DFT (r2SCAN) gives Mn2VAl (space group Fm-3m) a nearest neighbours (Mn–Al) of 2.62 Å and a nearest neighbours (Mn–V) of 2.62 Å.

r2SCAN+U+rVV10 predicts that CsAg2MnCl6 (space group P-1) has a formation energy of -1.22 eV/atom.

DFT (r2SCAN) gives Ba2Pt3IrO12 (space group C2/m) an electrons per atom (filled shells, O 2p) of 4.9 and a band centre from the Fermi level (filled shells, O 2p) of -3.49 eV.

DFT (r2SCAN) gives LiIrF6 (space group R-3) a sizes of spin moments (with spin-orbit coupling, Ir) of 0.78 μB.

r2SCAN+rVV10 predicts that NiFeTe2 (space group P-4m2) has a volume of 22.5 Å³/atom.

hybrid DFT (HSE06) gives Fr3OI (space group P63/mmc) a theoretical least direct gap of 2.48 eV, a theoretical band gap with spin-orbit coupling of 2.35 eV and a theoretical least direct gap with spin-orbit coupling of 2.44 eV.

DFT (r2SCAN) gives Ca2Pt3AlGe4 (space group P-4m2) a reflectance (450 nm) of 36 %, a reflectance (550 nm) of 43 %, a reflectance (633 nm) of 53 % and a reflectance (650 nm) of 55 %.

r2SCAN+U shifted to the HSE06 gap gives orthorhombic YbCoO3 a refractive index at 589 nm (along a) of 2.37, a refractive index at 589 nm (along b) of 2.39 and a refractive index at 589 nm (along c) of 2.34.